Calculated properties

| Formula | Space group | Method | Result |
|---|---|---|---|
| ScRhGa3 | No. 221 | r2SCAN | elastic constant (C11) 177 GPa; elastic constant (C12) 99.3 GPa; elastic constant (C44) 73.7 GPa |
| ammonium aluminum carbonate hydroxide | No. 62 | r2SCAN+rVV10 | elastic constant (C44) 8.5 GPa; elastic constant (C55) 25.8 GPa; elastic constant (C66) 6.3 GPa |
| SrAu2P4 | No. 70 | r2SCAN | elastic constant (C44) 4.8 GPa; elastic constant (C55) 10.6 GPa; elastic constant (C66) 50.0 GPa |
| GeAsP | No. 4 | r2SCAN+rVV10 | elastic constant (C11) 109 GPa; elastic constant (C12) 29.8 GPa; elastic constant (C13) 21.9 GPa; elastic constant (C22) 110 GPa; elastic constant (C23) 22.0 GPa; elastic constant (C33) 25.5 GPa |
| MnTi(PO4)2 | No. 11 | r2SCAN+U | elastic constant (C11) 113 GPa; elastic constant (C12) 2.8 GPa; elastic constant (C13) 47.2 GPa; elastic constant (C22) 127 GPa; elastic constant (C23) 1.5 GPa; elastic constant (C33) 133 GPa |
| Y3Au4In2 | No. 38 | r2SCAN | elastic constant (C44) 41.4 GPa; elastic constant (C55) 46.4 GPa; elastic constant (C66) 47.5 GPa |
| Zr7As4 | No. 12 | r2SCAN | elastic constant (C44) 89.7 GPa; elastic constant (C55) 70.4 GPa; elastic constant (C66) 85.3 GPa; elastic constant (C15) -4.6 GPa; elastic constant (C25) 3.9 GPa; elastic constant (C35) 10.1 GPa |
| DyIrSi | No. 62 | r2SCAN | elastic constant (C11) 264 GPa; elastic constant (C12) 83.3 GPa; elastic constant (C13) 126 GPa; elastic constant (C22) 265 GPa; elastic constant (C23) 128 GPa; elastic constant (C33) 196 GPa |